Compound & Space group & System & Method & Remark & Result \\
\hline
Nb$_5$Mo & #123 & (110)-oriented surface, 6.9 Å thick film & r2SCAN meta-GGA & - & density of states within about 0.2 eV of the Fermi energy 1.042 states/eV per atom \\
YScFe$_2$CGe$_2$ & #8 & (010)-oriented surface, 7.7 Å thick film & HSE03 & - & magnetic moment per atom 0.60 Bohr magnetons per atom \\
SrMgAuAg & #160 & (11-20)-oriented surface, 14.0 Å thick film & r2SCAN+SOC & doubtful: it includes the strain energy of another functional's geometry & surface formation energy 0.79 J/m2 \\
HfAgZn & #189 & neutral Ag$_{\mathrm{Hf}}$ defect, calculated in a cell of 27 atoms & HSE06 hybrid DFT & - & density of states within about 0.4 eV of the Fermi energy 0.494 states/eV per atom \\
AgBiF$_4$ & #109 & Sn$_{\mathrm{Bi}}$ defect, 1 in every 4 substituted & SCAN+rVV10 & - & substitution energy 0.11 eV \\
LaCoC2 & Cc & (010) surface, 8.1 Å film & r2SCAN meta-GGA & - & surface formation energy 1.34 J/m2 \\
KBS$_2$ & #167 & (11-20)-oriented surface, 7.8 Å thick film & BEEF-vdW & - & electron affinity (EA) 1.72 eV \\
Ni6InSb & P-6m2 & - & r2SCAN meta-GGA & - & cell length a 5.246 Å; cell length c 4.205 Å \\
InSiS3 & P-31m & - & r2SCAN+D3(BJ) & - & C$_{33}$ 34.55 GPa; C$_{44}$ 6.97 GPa; isotropic Poisson ratio (VRH) 0.265 \\
CsRb2MgBr5 & Immm & Ba substituting for Rb, 1 in 8 & r2SCAN meta-GGA & - & cell length a 5.289 Å; cell parameter along the b axis 7.979 Å; cell length c 16.08 Å; average distance from the dopant site to its 7 nearest neighbors 3.332 Å; ΔV$_{atom}$/V$_{atom}$ 0.999 % \\
ordered In$_{0.2}$Ga$_{0.8}$P$_{0.2}$As$_{0.8}$ & #44 & - & r2SCAN meta-GGA & - & electron band mass 0.05 m₀ \\
Ba$_4$GeBr$_4$ & #12 & (010)-oriented surface, 9.5 Å thick film & DFT (PBEsol) & - & ionization potential (IP) 2.48 eV \\
HfTe$_3$ & #11 & Ti$_{\mathrm{Hf}}$ defect, 1 in every 8 substituted & PET-OMAD-S (machine-learned potential) & doubtful: it includes the strain energy of another functional's geometry & substitution energy 0.53 eV \\
SrSbO2Cl & P21/m & (110) surface, 10.5 Å film & BEEF-vdW & - & electron affinity (EA) 3.06 eV \\
HgZn2CdS4 & Pm & - & Stillinger-Weber (force field) & - & mean atomic volume 22.2 A^3/atom \\
ZnIn2 & Fm-3m & Cd substituting for In, 1 in 16 & r2SCAN+SOC & doubtful & density of states within about 0.4 eV of the Fermi energy 0.328 states/eV per atom \\